Crystal & Symmetry & Functional & Mean density of states in a window of roughly ±0.4 eV centred on EF [states/eV per atom] \\
\hline
NiRu3MoSi7 & Pmm2 & optPBE-vdW & 0.485 \\